{"compound": "bare Ru(0001)", "system": "bis(cyclopentadienyl)cobalt adsorbed on a full inhibitor layer of bis(dimethylamino)dimethylsilane (bound by SiMe2(NMe2)2 → SiC6H17N2* + ½ H2; 1.9 per nm²), 1.57 nm² cell, gas at 10 Pa", "method": "transition-state theory on rev-vdW-DF2//r2SCAN+rVV10", "remark": "not checked against measurements; with estimated vibrations", "log10 of the equilibrium fractional coverage by the intact molecule, ignoring reactions (250 °C)": -7.2}
{"compound": "bare (111) face of copper", "system": "AlCl3 adsorbed on a full inhibitor layer of aniline (bound by aniline → C6H6N* + ½ H2; 5.4 per nm²), less one molecule per cell,, 1.48 nm² cell, gas at 10 Pa", "method": "transition-state theory on optB88-vdW//r2SCAN+rVV10", "remark": "not checked against measurements; it binds more strongly between the inhibitors; rates may be too high at low temperature; with estimated vibrations", "log10 of the equilibrium fractional coverage by the intact molecule, ignoring reactions (250 °C)": -2.8}
{"compound": "bare (110) face of tungsten", "system": "tetrakis(dimethylamido)hafnium adsorbed on a full inhibitor layer of (dimethylamino)dimethyl(3,3,3-trifluoropropyl)silane (bound by SiMe2(C2H4CF3)(NMe2) → SiC6H13NF3* + CH3*; 1.3 per nm²), less one molecule per cell,, 1.48 nm² cell, gas at 10 Pa", "method": "transition-state theory on rev-vdW-DF2//r2SCAN+rVV10", "remark": "not checked against measurements; with estimated vibrations", "log10 of the equilibrium fractional coverage by the intact molecule, ignoring reactions (250 °C)": 0.0}
{"compound": "amorphous HfO2 with 6.7 OH per nm²", "system": "HfCl4 adsorbed on a full inhibitor layer of phenylphosphonic acid (bound by PhPO3H2 + OH* → PC6H5O3* + H* + H2O; 3.3 per nm²), 1.19 nm² cell, gas at 10 Pa", "method": "transition-state theory on rev-vdW-DF2//r2SCAN+rVV10", "remark": "not checked against measurements; it binds more strongly between the inhibitors; one patch of a glass that a learned potential made; rates may be too high at low temperature; with estimated vibrations", "log10 of the equilibrium fractional coverage by the intact molecule, ignoring reactions (250 °C)": -6.6}
{"compound": "amorphous SiO2 film surface with an areal OH density of 4.1/nm²", "system": "bis(ethylcyclopentadienyl)ruthenium adsorbed on a full inhibitor layer of benzoic acid (bound by PhCOOH + OH* → C7H5O2* + H2O; 3.4 per nm²), 1.45 nm² cell, gas at 10 Pa", "method": "transition-state theory on r2SCAN+rVV10", "remark": "not checked against measurements; one patch of a glass that a learned potential made; the slab has a lower form; with estimated vibrations", "log10 of the equilibrium fractional coverage by the intact molecule, ignoring reactions (250 °C)": -7.3}
{"compound": "clean (100)-oriented TiN surface", "system": "(1,3-cyclohexadiene)(p-cymene)ruthenium adsorbed on a full inhibitor layer of acetic acid (bound by AcOH → C2H3O2* + ½ H2; 5.6 per nm²), less one molecule per cell,, 1.78 nm² cell, gas at 10 Pa", "method": "transition-state theory on rev-vdW-DF2//r2SCAN+rVV10", "remark": "not checked against measurements; with estimated vibrations", "log10 of the equilibrium fractional coverage by the intact molecule, ignoring reactions (250 °C)": -7.5}
{"compound": "bare Mo(110)", "system": "Si(NCO)4 adsorbed on a full inhibitor layer of butanethiol (bound by BuSH → C4H9S* + ½ H2; 5.9 per nm²), 1.54 nm² cell, gas at 10 Pa", "method": "transition-state theory on rev-vdW-DF2//r2SCAN+rVV10", "remark": "not checked against measurements; its electronic state is in doubt; with estimated vibrations", "log10 of the equilibrium fractional coverage by the intact molecule, ignoring reactions (250 °C)": -10.8}